Crystal, Space group, System, Method, Remark, Result
HfSiO4, I41/amd, "F on O's site next to interstitial H, charge -1, spin 1/2, about C1 symmetry", r2SCAN on HSE06 geometries, this charge is never the stable one, net unpaired spin on all fluorine atoms combined 0.03 electrons; net unpaired spin on all hydrogen atoms combined 0.07 electrons; net unpaired spin on all hafnium atoms combined 0.64 electrons; net unpaired spin on all oxygen atoms combined 0.21 electrons; net unpaired spin on all silicon atoms combined 0.05 electrons
monoclinic hafnium oxide, -, "F_{O}-In_{Hf}, net charge -1, electron spin 1/2, host O site with 3 bonds to Hf averaging 2.08 Å, symmetry close to C1", DD-PBE0 on HSE06 geometries, this charge is never the stable one, net unpaired spin on all fluorine atoms combined 0.06 electrons; net unpaired spin on all hafnium atoms combined 0.14 electrons; net unpaired spin on all indium atoms combined 0.41 electrons; net unpaired spin on all oxygen atoms combined 0.39 electrons
hexagonal lanthanum oxide, P-3m1, "F_{O}-N_{O}, charge state -1, total spin 1/2, on two O sites coordinated by 6 and 4 La atoms at average distances of 2.73 and 2.39 Å respectively, approximate point group Cs", PBEsol on HSE06 geometries, this charge is never the stable one; the defect's images may have set the spin's place, net unpaired spin on all fluorine atoms combined 0.01 electrons; net unpaired spin on all lanthanum atoms combined 0.56 electrons; net unpaired spin on all nitrogen atoms combined 0.05 electrons; net unpaired spin on all oxygen atoms combined 0.38 electrons